- the first transition state in the aqueous cleavage of the Ga-N bond of GaCl2(H2O)-NH2 (a cluster model of GaN) by HCl, 3 further explicit waters, etchant at 1 mol/L, its parts already together, a path on which the metal first binds the new group; at this point: Ga-Cl forms: B3LYP-D4/C-PCM length of the Ga–N bond to the leaving group 2.045 Å, modulus of the imaginary frequency ω_i 74 cm⁻¹, gallium–chlorine separation along the forming bond 2.966 Å, ∠(incoming group···central atom–leaving group) 78 deg
- Ga(NH2)2(NH3)-NHGa(NH2)2(NH3)(aq), before any attack on the bond shown by the dash: B3LYP-D4/C-PCM length of the Ga–N bond to the leaving group 2.028 Å
- TS1 for Ga-N cleavage of Ga(NH2)2(NH3)-NHGa(NH2)2(NH3) (GaN cluster model) by HF + H3O⁺ in aqueous solution, 3 further explicit waters, etchant at 1 mol/L, its parts already together, a path on which the metal first binds the new group; at this point: Ga-F forms: B3LYP-D4/C-PCM length of the Ga–N bond to the leaving group 1.991 Å, modulus of the imaginary frequency ω_i 100 cm⁻¹, gallium–fluorine separation along the forming bond 2.793 Å, ∠(incoming group···central atom–leaving group) 81 deg
- intermediate in the aqueous cleavage of the Ga-N bond of Ga(OH)F(H2O)-NHGa(OH)2(H2O) (a cluster model of GaN) by H2O2 (keeping its O-O bond), 3 further explicit waters, etchant at 1 mol/L, a path on which the metal first binds the new group; at this point: with the bond whole and a new group other than water on the metal: B3LYP-D4/C-PCM length of the Ga–N bond to the leaving group 1.955 Å
- the intermediate in the aqueous cleavage of the Ga-N bond of GaF2(H2O)-NHGa(OH)2(H2O) (a cluster model of GaN) by H2O2 (keeping its O-O bond), 3 further explicit waters, etchant at 1 mol/L, a path on which the metal first binds the new group; at this point: with the bond whole and a new group other than water on the metal: B3LYP-D4/C-PCM length of the Ga–N bond to the leaving group 1.979 Å